First-principles data

According to DFT (LDA), a sheet of Bi2SSeI2 in Pm (3 layers) has a hole effective mass (harmonic mean over directions) of 1.035 mₑ.
At the DFT (r2SCAN) level, monoclinic ScInGa<sub>2</sub>Al<sub>3</sub>N<sub>7</sub> in No. 8 shows a hole effective mass (harmonic mean over directions) of 1.142 mₑ and a ScGa<sub>3</sub>Al<sub>3</sub>N<sub>7</sub>–ScIn<sub>3</sub>Al<sub>3</sub>N<sub>7</sub> mixing energy (Cm endmembers as reference) of 3.146 meV per atom.
At the DFT-PBEsol level, Sc5Ga2N7 in C2/m shows a hole effective mass (harmonic mean over directions) of 0.428 mₑ, a VRH shear modulus G of 138.3 GPa, a polycrystalline Young's modulus (Hill) of 340.3 GPa, a Hill-averaged Poisson ratio of 0.230 and an isotropic aggregate V<sub>P</sub> of 8.787 km/s.
According to hybrid DFT (HSE06), tetragonal Ba<sub>2</sub>UMnS<sub>5</sub>O in No. 107 (remark: doubtful) has a hole effective mass (harmonic mean over directions) of 0.656 mₑ.
At the DFT (r2SCAN) level, orthorhombic SrCaSeS<sub>3</sub> in No. 39 shows a hole effective mass (harmonic mean over directions) of 0.487 mₑ, a VRH shear modulus G of 32.27 GPa, a polycrystalline Young's modulus (Hill) of 80.70 GPa, a SrCaSe<sub>4</sub>–SrCaS<sub>4</sub> mixing energy (P4/nbm endmembers as reference) of 13.81 meV per atom, a Hill-averaged Poisson ratio of 0.250 and an isotropic aggregate V<sub>P</sub> of 5.206 km/s.
At the rVV10 level, an isolated sheet of monoclinic SnCl<sub>2</sub> in No. 12 (1 layer) shows a hole effective mass (harmonic mean over directions) of 2.556 mₑ.
According to r2SCAN+D3(BJ), an isolated sheet of monoclinic Mg<sub>2</sub>BrI<sub>3</sub> in No. 6 (2 layers) has a hole effective mass (harmonic mean over directions) of 0.531 mₑ.
At the DFT (r2SCAN) level, Cs5AuAs2 in R-3m shows a hole effective mass (harmonic mean over directions) of 0.780 mₑ.
At the vdW-DF2 level, trigonal Rb<sub>3</sub>Te<sub>2</sub>Se in No. 143 shows a hole effective mass (harmonic mean over directions) of 1.593 mₑ.
At the DFT (r2SCAN) level, tetragonal Rb<sub>2</sub>ZrCl<sub>4</sub>Br<sub>2</sub> in No. 87 (remark: doubtful) shows a hole effective mass (harmonic mean over directions) of 1.893 mₑ.
At the DFT-PBEsol level, SiO2 in P1 (remark: doubtful) shows a hole effective mass (harmonic mean over directions) of 4.645 mₑ.
According to DFT (r2SCAN), In4GaP4Sb in Imm2 (remark: doubtful) has a hole effective mass (harmonic mean over directions) of 0.134 mₑ.
According to DFT (r2SCAN), Sr6SeTe5 in C2/m has a hole effective mass (harmonic mean over directions) of 0.397 mₑ.
At the TASK level, Ir2SbAsS2 in P21 shows a hole effective mass (harmonic mean over directions) of 0.480 mₑ.
According to DFT-PBEsol, orthorhombic SrInGaO<sub>4</sub> in No. 74 has a hole effective mass (harmonic mean over directions) of 2.266 mₑ, a VRH shear modulus G of 30.77 GPa, a polycrystalline Young's modulus (Hill) of 85.65 GPa, an ω<sub>max</sub>(Γ) of the simulation cell of 627.1 cm^-1, a SrIn<sub>2</sub>O<sub>4</sub>–SrGa<sub>2</sub>O<sub>4</sub> mixing energy (Fd-3m endmembers as reference) of 6.956 meV per atom and a Hill-averaged Poisson ratio of 0.392.
At the DFT (r2SCAN) level, Pb3CdS2Se2 in R-3m shows a hole effective mass (harmonic mean over directions) of 0.334 mₑ.
According to DFT (r2SCAN), CaYPS in R3m has a hole effective mass (harmonic mean over directions) of 0.478 mₑ, a VRH shear modulus G of 50.15 GPa, a polycrystalline Young's modulus (Hill) of 121.6 GPa, an elastic constant C<sub>11</sub> of 138.7 GPa, an elastic constant C<sub>12</sub> of 35.81 GPa and an elastic constant C<sub>13</sub> of 40.58 GPa.
According to rev-vdW-DF2, monoclinic MoW<sub>3</sub>O<sub>12</sub> in No. 8 (remark: doubtful) has a hole effective mass (harmonic mean over directions) of 1.764 mₑ.
According to DFT (r2SCAN), rhombohedral BaMgSeSO<sub>8</sub> in No. 146 has a hole effective mass (harmonic mean over directions) of 2.832 mₑ, a VRH shear modulus G of 35.29 GPa, a polycrystalline Young's modulus (Hill) of 87.35 GPa, a BaMgS<sub>2</sub>O<sub>8</sub>–BaMgSe<sub>2</sub>O<sub>8</sub> mixing energy (R-3 endmembers as reference) of 4.593 meV per atom, a Hill-averaged Poisson ratio of 0.238 and an isotropic aggregate V<sub>P</sub> of 4.941 km/s.
At the r2SCAN+D3(BJ) level, an isolated sheet of monoclinic Al<sub>3</sub>B<sub>5</sub>N<sub>5</sub>P<sub>3</sub> in No. 8 (2 layers) shows a hole effective mass (harmonic mean over directions) of 0.308 mₑ.
According to rVV10, an isolated sheet of rhombohedral Bi<sub>2</sub>SSe<sub>2</sub> in No. 160 (2 layers) has a hole effective mass (harmonic mean over directions) of 0.730 mₑ.
At the optB88-vdW level, orthorhombic BaCaZnP<sub>2</sub> in No. 36 shows a hole effective mass (harmonic mean over directions) of 0.311 mₑ.
At the rVV10 level, an isolated sheet of monoclinic BiRhBr<sub>6</sub> in No. 5 (3 layers) (remark: doubtful) shows a hole effective mass (harmonic mean over directions) of 2.387 mₑ.
According to TASK, tetragonal Au<sub>2</sub>ZnAt<sub>4</sub> in No. 121 has a hole effective mass (harmonic mean over directions) of 0.267 mₑ.
According to SCAN+rVV10, cubic Ag<sub>4</sub>MoWO<sub>8</sub> in No. 216 has a hole effective mass (harmonic mean over directions) of 2.341 mₑ.
According to LAK, rhombohedral Mg<sub>2</sub>Cd<sub>3</sub>SSe<sub>4</sub> in No. 160 has a hole effective mass (harmonic mean over directions) of 0.476 mₑ.
At the vdW-DF3-opt1 level, Cs2Cu2SSe in Amm2 shows a hole effective mass (harmonic mean over directions) of 0.615 mₑ.
According to BEEF-vdW, Mg2Cd4S4TeSe in Cm has a hole effective mass (harmonic mean over directions) of 0.327 mₑ.
At the DFT (r2SCAN) level, orthorhombic Ca<sub>8</sub>BiAs<sub>3</sub>O<sub>2</sub> in No. 38 shows a hole effective mass (harmonic mean over directions) of 0.335 mₑ and a Ca<sub>4</sub>Bi<sub>2</sub>O–Ca<sub>4</sub>As<sub>2</sub>O mixing energy (I4/mmm endmembers as reference) of 11.91 meV per atom.
At the rSCAN level, trigonal Ba<sub>3</sub>As<sub>2</sub>S<sub>8</sub> in No. 164 shows a hole effective mass (harmonic mean over directions) of 0.778 mₑ and a 50th-percentile optical transition energy of 6.463 eV.
At the DFT (r2SCAN) level, ordered CuIn0.25Ga0.25Al0.5S2 in Amm2, orthorhombic shows a hole effective mass (harmonic mean over directions) of 0.567 mₑ, a 50th-percentile optical transition energy of 5.935 eV and a Cu<sub>2</sub>InAlS<sub>4</sub>–Cu<sub>2</sub>GaAlS<sub>4</sub> mixing energy (I-42m endmembers as reference) of 5.274 meV per atom.
According to SCAN, monoclinic Bi<sub>2</sub>Sb<sub>2</sub>S<sub>2</sub>TeSe<sub>3</sub> in No. 8 has a hole effective mass (harmonic mean over directions) of 0.489 mₑ.